DFT results

* GaTa4Si (P4/mcc, #124), (211) facet: DFT (r2SCAN) work function 4.45 eV